First-principles data

Compound & Symmetry & Method & Remark & ΔH$_{mix}$ relative to Si$_4$CGe$_3$ (Amm2) and Sn$_4$CGe$_3$ (Amm2) [meV per atom] \\
\hline
Sn$_3$SiCGe$_3$ & Amm2, #38 & DFT (r2SCAN) & doubtful: the cell and its end members may not have kept one structure & 23.80 \\
Sn$_2$Si$_2$CGe$_3$ & Amm2, #38 & hybrid DFT (HSE06) & doubtful: the cell and its end members may not have kept one structure & -3.685 \\